Simulation summary

Calculations on Ga$_{4}$BN$_{4}$As in R3m, #160 (pressure: 1 GPa) with PET-MAD-S 1.6 (machine-learned potential) yield an average volume per atom of 12 Å3/atom.
Calculations on In3GaAl3P7 in R3m (-1% biaxial strain in the (0001) plane) with r2SCAN-L yield a calculated lowest direct bandgap of 1.445 eV.
With DFT (PBEsol), we obtain for Mg$_{4}$SSe$_{2}$Te in C2, #5 an average volume per atom of 27 Å3/atom.
With MACE-MPA-0+D3(BJ) (machine-learned potential), we obtain for Sr3LaRuZnO8 in Amm2 (-1.6% biaxial strain in the (100) plane) an average volume per atom of 14 Å3/atom.